First-principles data

Formula & Space group & Theory & Elastic constant C44 [GPa] & Poisson's ratio (Hill average) & Longitudinal speed of sound in a polycrystal [km/s] & Transverse speed of sound in a polycrystal [km/s] & Elastic Debye temperature [K] \\
\hline
Sr-Sc compound Sr$_2$Sc & R$\bar{3}$m, #166 & PET-MAD-S 1.6 (machine-learned potential) & 8.86 & 0.320 & 2.914 & 1.499 & 145.9 \\
tantalum tungsten nitride (Ta$_5$WN$_6$) & P$\bar{6}$, #174 & PET-OMAD-S (machine-learned potential) & 201.7 & 0.262 & 6.091 & 3.462 & 513.2 \\
iron cobalt germanide (Fe$_3$Co$_4$Ge$_2$) & P$\bar{3}$m1, #164 & PET-OMat-S (machine-learned potential) & 66.06 & 0.310 & 5.566 & 2.920 & 428.3 \\
HfZr2MoN4 & P3m1 & PET-OMat-S (machine-learned potential) & 97.07 & 0.303 & 6.538 & 3.478 & 513.4 \\